Simulation summary

the reaction RuH2(PF3)2* → RuH2(PF3)* + PF3* on Ru(0001) by RPBE//rev-vdW-DF2 (remark: a ligand is bound by another atom than usual; an earlier saddle may be higher) → ETS − EIS, with the adsorbed reactant as initial state 0.38 eV
the reaction ring-C6* → chain-C6* on Ni/Si-terminated NiSi(111), chain-C6: a chain of bare carbon atoms, ring-C6: a ring of bare carbon atoms by optB88-vdW//rev-vdW-DF2 (remark: the same calculation in rev-vdW-DF2 missed its lab check; the surface itself rearranges) → ETS − EIS, with the adsorbed reactant as initial state 2.13 eV
CH₂CHCHC(ads) → CHCHCHC(ads) + H(ads) on Al-terminated Al₃Ti(110) by optB88-vdW//rev-vdW-DF2 (remark: the same calculation in rev-vdW-DF2 missed its lab check) → ETS − EIS, with the adsorbed reactant as initial state 1.38 eV
decomposition SiClI₃* → SiI₃* + Cl* over Ni-terminated δ-Ni₂Si(100), indexed with b < a < c by optB88-vdW//rev-vdW-DF2 (remark: the same calculation in rev-vdW-DF2 missed its lab check; DFT didn't follow the whole path) → ETS − EIS, with the adsorbed reactant as initial state 0.12 eV, ETS relative to the gas-phase reactant -1.81 eV
the reaction MoOCl2* → MoCl2* + O* on Mo(110) by r2SCAN+rVV10//rev-vdW-DF2 (remark: the same calculation in rev-vdW-DF2 missed its lab check; the saddle has no imaginary mode on a rigid slab) → ETS − EIS, with the adsorbed reactant as initial state 0.15 eV
reaction Rh(EtCp)(chd)* → Rh(EtCp)* + chd* on Rh(111), chd: 1,3-cyclohexadiene by optB88-vdW//rev-vdW-DF2 (remark: the same calculation in rev-vdW-DF2 missed its lab check; a much lower path may exist; DFT didn't follow the whole path) → ETS − EIS, with the adsorbed reactant as initial state 2.00 eV, ETS relative to the gas-phase reactant 0.48 eV
decomposition of surface-bound NHNH to 2 surface-bound NH fragments on the Ir(211) facet by r2SCAN+rVV10//rev-vdW-DF2 (remark: the same calculation in rev-vdW-DF2 missed its lab check) → ETS − EIS, with the adsorbed reactant as initial state 0.97 eV, ETS relative to the gas-phase reactant -2.32 eV
decomposition of adsorbed Al(N(CH₃)₂)2F to adsorbed Al(N(CH₃)₂)2 and adsorbed F on RhAl(110) terminated by both Al and Rh by RPBE//rev-vdW-DF2 → ETS − EIS, with the adsorbed reactant as initial state 0.74 eV, ETS relative to the gas-phase reactant -0.46 eV
reaction OSiO(a) → SiO(a) + O(a) on Al-terminated γ-TiAl(110) by RPBE//rev-vdW-DF2 → ETS − EIS, with the adsorbed reactant as initial state 0.30 eV
transfer of one fluorine atom from adsorbed Al(CH₃CH(CH₂)CH₃)F₂ to the Al/Co-terminated CoAl(110) surface leaving adsorbed Al(CH₃CH(CH₂)CH₃)F by r2SCAN+rVV10//rev-vdW-DF2 (remark: the same calculation in rev-vdW-DF2 missed its lab check; the slab's lower magnetic state isn't used; the top lies below the separated reactants or products) → ETS − EIS, with the adsorbed reactant as initial state 0.53 eV, ETS relative to the gas-phase reactant -1.53 eV
reaction C2H2* → 2 CH* on Si-terminated C54-TiSi2(111) by r2SCAN+rVV10//rev-vdW-DF2 (remark: the same calculation in rev-vdW-DF2 missed its lab check) → ETS − EIS, with the adsorbed reactant as initial state 1.28 eV, ETS relative to the gas-phase reactant -1.33 eV
reaction Al(EtCp)(CH3)* → Al(EtCp)* + CH3* on Al/Ni-terminated NiAl(110) by rev-vdW-DF2 (remark: this method missed its lab check) → ETS − EIS, with the adsorbed reactant as initial state 0.30 eV
formation of 2 boron adatoms from adsorbed B2 on silicon-terminated PtSi(011) in the b < a < c cell setting by optB88-vdW//rev-vdW-DF2 (remark: the same calculation in rev-vdW-DF2 missed its lab check; the saddle has no imaginary mode on a rigid slab; the barrier may be too low, as DFT didn't follow the whole path) → ETS − EIS, with the adsorbed reactant as initial state 1.36 eV
surface reaction RhF₄* → RhF₃* + F* on the Si-terminated MnP-type RhSi(011) surface (axes b < a < c) by RPBE//rev-vdW-DF2 (remark: the saddle is mainly another motion than the bond's breaking; further bonds break past the saddle) → ETS − EIS, with the adsorbed reactant as initial state 0.05 eV
surface reaction HCHO(a) → CH₂(a) + O(a) on the Si termination of CoSi₂(111) in the presence of 16.1 preadsorbed Si atoms per nm², in-plane cell area 1.12 nm² by RPBE//rev-vdW-DF2 → ETS − EIS, with the adsorbed reactant as initial state 1.16 eV, reverse barrier referenced to the products adsorbed separately 0.75 eV, ETS relative to the gas-phase reactant 0.27 eV, coverage-induced shift of the transition-state energy from its clean-surface value, both relative to the gas phase 0.26 eV
the reaction Cu(cyclo[CH2CH2CHCHCH2CHCHCH])(hfac)* → Cu(hfac)* + cyclo[CH2CH2CHCHCH2CHCHCH]* on Al-terminated θ-CuAl2(001), hfac: hexafluoroacetylacetonate by optB88-vdW//rev-vdW-DF2 (remark: the same calculation in rev-vdW-DF2 missed its lab check; a pose with a barely broken bond is lower; the saddle has no imaginary mode on a rigid slab; further bonds break past the saddle) → ETS − EIS, with the adsorbed reactant as initial state 1.14 eV
the reaction Al(N(CH3)2)(C2H5)2* → Al(N(CH3)2)(C2H5)* + C2H5* on Al/Sc-terminated Al3Sc(111) by RPBE//rev-vdW-DF2 → ETS − EIS, with the adsorbed reactant as initial state 0.54 eV, ETS relative to the gas-phase reactant 0.24 eV
SiHI₂(ads) → SiI₂(ads) + H(ads) on Si-terminated TaSi₂(101̄2) by RPBE//rev-vdW-DF2 → ETS − EIS, with the adsorbed reactant as initial state 0.21 eV
HCO(a) → CH(a) + O(a) on the W(110) facet by rev-vdW-DF2 (remark: this method missed its lab check) → ETS − EIS, with the adsorbed reactant as initial state 0.18 eV
decomposition of adsorbed Mo((CH₃)₃CNH₂)(NH₂) to adsorbed Mo(NH₂) and (CH₃)₃CNH₂ on the (001) surface of β-Mo₂N terminated by molybdenum and nitrogen by RPBE//rev-vdW-DF2 (remark: an earlier saddle may be higher) → ETS − EIS, with the adsorbed reactant as initial state 1.29 eV
loss of one H atom from adsorbed SiH₂I₂ to the surface, forming SiHI₂* and H*, on Si-terminated WSi₂(112) in the tetragonal phase by optB88-vdW//rev-vdW-DF2 (remark: the same calculation in rev-vdW-DF2 missed its lab check) → ETS − EIS, with the adsorbed reactant as initial state 0.22 eV, ETS relative to the gas-phase reactant -0.48 eV
surface reaction CH₃NC(CH₃)NC_ads → CH₃CNCH₃_ads + CN_ads over Cu(111) by rev-vdW-DF2 (remark: this method missed its lab check) → ETS − EIS, with the adsorbed reactant as initial state 1.36 eV
the reaction Ru(dmbd)(CO)* → Ru(dmbd)* + CO* on Al-terminated RuAl(100), dmbd: 2,3-dimethylbutadiene by RPBE//rev-vdW-DF2 → ETS − EIS, with the adsorbed reactant as initial state 2.02 eV
decomposition of CH₂NH₂* to CH₂NH* and H* on the Sc/Si-terminated (010) surface of ScSi indexed with c < a < b by rev-vdW-DF2 (remark: this method missed its lab check) → ETS − EIS, with the adsorbed reactant as initial state 1.01 eV